{"formula": "CdI2-type HfSe2", "case": "(0001) biaxial strain, ε = +0.75%", "xc": "PBE+D3(BJ)", "lowest zone-centre optic mode frequency (negative when imaginary) [cm-1]": 100.2}
{"formula": "tetragonal Fe2Co3Ag3", "sg": "P4mm, #99", "case": "at the lattice parameters of Fe2Co3Cu3", "xc": "LDA", "magnetic moment [μ_B/atom]": 1.1}
{"formula": "tetragonal V2Ir3Cu3", "sg": "P-4m2, #115", "case": "under an applied pressure of 20 GPa", "xc": "PBEsol", "length of lattice vector a [Å]": 3.596, "cell length c [Å]": 7.411, "ρ [g/cm³]": 15.06, "avg. NN distance rNN [Å]": 2.532, "shortest center-to-vertex distance in the V coordination polyhedron [Å]": 2.521, "longest V bond length in the first coordination shell [Å]": 2.644}
{"formula": "α-GeSe", "xc": "MACE-MPA-0 (machine-learned potential)", "remark": "doubtful: it includes the strain energy of another functional's geometry", "relative energy (rocksalt phase = 0) [meV/atom]": -13.78}
{"formula": "tau-boride V2Co21B6", "xc": "PBE", "length of lattice vector a [Å]": 10.40, "observed": "a = 10.486 Å (Cr23C6 type (tau))"}
{"formula": "rhombohedral MgZnSe2", "sg": "R3m, #160", "xc": "PBEsol", "me* [m_e]": 0.13}
{"formula": "trigonal La2YLuO6", "sg": "P3m1, #156", "case": "under an applied pressure of 1.5 GPa", "xc": "MACE-MPA-0 (machine-learned potential)", "cell volume per atom [Å^3/atom]": 15}
{"formula": "trigonal Cu4InGa3O8", "sg": "P-3m1, #164", "case": "(10-10) biaxial strain, ε = -2%", "xc": "SevenNet-l3i5 (machine-learned potential)", "cell volume per atom [Å^3/atom]": 12}